Q: What does r2SCAN give for the (001) surface of FeB-type YNi (t_film = 10.8 Å)?
A: The density of states within about 0.2 eV of the Fermi energy is 0.560 states/eV per atom.

Task: estimate the MACE-MPA-0 (machine-learned potential) result for a Cl-for-Se substitution in Li4SrSe2Br2 (No. 123) (1 of 8 replaced).
Answer: ΔE_sub -0.45 eV

Q: What does PBEsol give for a two-dimensional structure of zirconium diselenide?
A: The ionisation energy is 5.53 eV.

Q: What does PBE give for ordered CsBr0.5Cl0.5 (No. 225)?
A: The CBM effective mass is 0.34 m_e.

Task: estimate the WC result for a Pb-for-Ga substitution in GaAlO3 (No. 161) (1 of 8 replaced) (remark: doubtful: it includes the strain energy of another functional's geometry).
Answer: ΔE_sub 4.43 eV

Q: What does rev-vdW-DF2 give for ordered Hf0.5Ti0.5Si (No. 26)?
A: The density of states within about 0.4 eV of the Fermi energy is 0.373 states/eV per atom.

Task: estimate the LDA result for a two-dimensional structure of BiSb3Te6 (No. 6) (2-layer slab).
Answer: conduction band minimum below the vacuum level 4.61 eV

Task: estimate the EAM (force field) result for the (001) surface of NiCu5 (P2/m) (18.7 Å film).
Answer: surface energy per unit area 1.46 J/m²

Q: What does PBE give for a neutral P-site vacancy (site 2 of 2) in In2NP (No. 160) (32-atom supercell) (remark: doubtful)?
A: The total spin moment per cell is 0.032 μ_B and the maximum atom-resolved spin moment is 0.002 μ_B.

Task: estimate the PW91 result for Mg2In (No. 189).
Answer: density of states within about 0.4 eV of the Fermi energy 0.387 states/eV per atom

Q: What does PBE+D3(BJ) give for a neutral Si-on-Ge antisite defect in ordered Ge0.5Si0.5O2 (No. 109) (48-atom simulation cell, with respect to the elemental phases)?
A: The defect formation energy is -3.12 eV.

Q: What does HSE06 give for Ga6P2NAs3 (P31m)?
A: The calculated bandgap energy is 0.44 eV.

Task: estimate the PBEsol result for Bi substituting for Mg in Mg4SiGe (P4/mmm) (1 in 16) (remark: doubtful: it includes the strain energy of another functional's geometry).
Answer: ΔE_sub 1.55 eV

Q: What does PBE give for a neutral Si vacancy (site 3 of 7) in GeSi7 (R3m) (32-atom cell, Si-rich) (remark: doubtful: it includes the strain energy of another functional's geometry)?
A: The defect formation energy is 2.20 eV.

Task: estimate the PET-OMat-S (machine-learned potential) result for the (111) surface of Mg3Lu (No. 221) (t_film = 7.8 Å).
Answer: surface energy per unit area 0.78 J/m²

When KCl (Fm-3m) is measured, the ionisation energy is 8.72 eV (photoelectric threshold).
Q: What does PBE give for the (110) surface of B2 potassium chloride (No. 221) (t_film = 16.3 Å)?
A: The ionisation energy is 5.57 eV.